Calculated properties

With PBEsol (partly with r²SCAN force constants) + T-matrix and Boltzmann transport, we obtain for an interstitial boron atom in periclase (magnesium monoxide) (1E20 defects/cc, defect charge +3, free-carrier scattering off) (remark: the same calculation in r2SCAN missed its lab check on dopants that give free carriers; the defect's scattering is probably a little low) a decrease in the lattice contribution to the thermal conductivity at 300 K of 35 % and a thermal resistivity increment ΔW (300 K) of 10 m K/kW. With HSE06 (partly with r²SCAN force constants) + T-matrix and Boltzmann transport, we obtain for P on Ga's site in zinc-blende GaAs in F-43m (charge +2, no free-carrier scattering, 1e20 defects/cm³) (remark: the same calculation in r2SCAN missed its lab check on dopants that give free carriers; the defect's scattering is probably a little low) a decrease in the lattice contribution to the thermal conductivity at 300 K of 25 % and a thermal resistivity increment ΔW (300 K) of 7.1 m K/kW.